Simulation summary

cubic Sc4C3 (#220), point defect C_i by r2SCAN with HSE06 band edges (remark: further charges may be stable) => transition level above valence band (0/-1) 0.00 eV, transition level below conduction band (0/-1) 1.01 eV, transition level above valence band (-1/-2) 0.15 eV, transition level below conduction band (-1/-2) 0.86 eV
rhombohedral CaAl2O(BO3)2 (#167), point defect Al_Ca by DFT-HSE06 => transition level above valence band (+1/0) 5.02 eV, transition level below conduction band (+1/0) 1.57 eV, transition level above valence band (0/-1) 5.38 eV, transition level below conduction band (0/-1) 1.20 eV
Ca2PdO4 (Pbam), Nd on Ca's site by DD-RSH-CAM (remark: further charges may be stable; 4f levels left out) => transition level above valence band (+1/0) 2.14 eV, transition level below conduction band (+1/0) 1.37 eV
rhombohedral Ba2CaC6O6N6 (#148), point defect Li_Ca by r2SCAN with HSE06 band edges (remark: further charges may be stable) => transition level above valence band (0/-1) 1.15 eV, transition level below conduction band (0/-1) 4.88 eV
cubic RhPSe (#198), point defect Br_Se by r2SCAN with HSE06 band edges (remark: further charges may be stable) => transition level above valence band (+1/0) 1.83 eV, transition level below conduction band (+1/0) 0.02 eV
monoclinic Ca3Ge2As4 (#14), point defect Si_As, 4e site (0.49, 0.2, 0.77) by r2SCAN with HSE06 band edges => transition level above valence band (0/-1) 0.27 eV, transition level below conduction band (0/-1) 0.95 eV
orthorhombic LiSi2N3 (#36), point defect Si_i by DFT-HSE06 => transition level above valence band (-1/-2) 4.07 eV, transition level below conduction band (-1/-2) 2.44 eV, transition level above valence band (-2/-3) 5.62 eV, transition level below conduction band (-2/-3) 0.89 eV
orthorhombic Ba5Se4S (#71), point defect Br_Se, on the 4j site with fractional coordinates 0.5, 0, 0.3 by DFT-HSE06 => transition level above valence band (+1/0) 2.80 eV, transition level below conduction band (+1/0) 0.04 eV